First-principles data

C13H11ClCuN3 (#36) was studied in r2SCAN+rVV10, where its ΔE_f equals -0.09 eV/atom. Cu5Au2Ge (#139) was studied in r²SCAN, where its ΔE_f equals 0.00 eV/atom.